Calculated properties

| compound | symmetry | case | theory | remark | E_f [eV] |
|---|---|---|---|---|---|
| C2 Mn1 Ru1 Y1 | #119 | neutral Mn vacancy (V_Mn), 25-atom cell, from the pure elements | DFT (LDA) | doubtful: it includes the strain energy of another functional's geometry | 0.86 |